{"compound": "F6NaTl3", "space_group": "No. 225", "method": "DFT-r2SCAN", "electron density of states mass [m_e]": 2.5, "effective density of conduction states at 300 K [per cm³]": 1e+20, "distance to the next conduction band [eV]": 1.59, "hole mass [m_e]": 2.2, "hole density of states mass [m_e]": 16, "effective density of valence states at 300 K [per cm³]": 1.6e+21}
{"compound": "BaV2TeO8", "space_group": "P21/c", "method": "DFT-r2SCAN", "electron density of states mass [m_e]": 20, "effective density of conduction states at 300 K [per cm³]": 2.2e+21, "distance to the next conduction band [eV]": 0.00, "hole mass [m_e]": 1.5, "hole density of states mass [m_e]": 1.4, "effective density of valence states at 300 K [per cm³]": 4.4e+19}
{"compound": "DyK3Pr2Te6", "space_group": "No. 12", "method": "r2SCAN+rVV10", "electron density of states mass [m_e]": 1.3, "effective density of conduction states at 300 K [per cm³]": 3.8e+19, "distance to the next conduction band [eV]": 0.22, "hole mass [m_e]": 0.55, "hole density of states mass [m_e]": 1.0, "effective density of valence states at 300 K [per cm³]": 2.5e+19}
{"compound": "Li4BeCl6", "space_group": "Cc", "method": "DFT-r2SCAN", "electron density of states mass [m_e]": 0.52, "effective density of conduction states at 300 K [per cm³]": 9.4e+18, "distance to the next conduction band [eV]": 0.81, "hole mass [m_e]": 2.8, "hole density of states mass [m_e]": 4.0, "effective density of valence states at 300 K [per cm³]": 2e+20}
{"compound": "Cu3O12Ta2Ti2", "space_group": "No. 12", "method": "DFT-r2SCAN", "electron density of states mass [m_e]": 3.4, "effective density of conduction states at 300 K [per cm³]": 1.6e+20, "distance to the next conduction band of its spin [eV]": 0.09, "hole mass [m_e]": 2.9, "hole density of states mass [m_e]": 4.0, "effective density of valence states at 300 K [per cm³]": 2e+20}
{"compound": "AgBaH4Na", "space_group": "No. 156", "method": "DFT-r2SCAN", "electron density of states mass [m_e]": 2.1, "effective density of conduction states at 300 K [per cm³]": 7.7e+19, "distance to the next conduction band [eV]": 0.21, "hole mass [m_e]": 1.3, "hole density of states mass [m_e]": 3.3, "effective density of valence states at 300 K [per cm³]": 1.5e+20}
{"compound": "BaO2Zn", "space_group": "No. 33", "method": "DFT-r2SCAN", "electron density of states mass [m_e]": 0.38, "effective density of conduction states at 300 K [per cm³]": 5.9e+18, "distance to the next conduction band [eV]": 1.40, "hole mass [m_e]": 6.1, "hole density of states mass [m_e]": 12, "effective density of valence states at 300 K [per cm³]": 1e+21}
{"compound": "MgNa2Te2", "space_group": "No. 72", "method": "r2SCAN+rVV10", "electron density of states mass [m_e]": 0.22, "effective density of conduction states at 300 K [per cm³]": 2.6e+18, "distance to the next conduction band [eV]": 0.13, "hole mass [m_e]": 1.1, "hole density of states mass [m_e]": 3.0, "effective density of valence states at 300 K [per cm³]": 1.3e+20}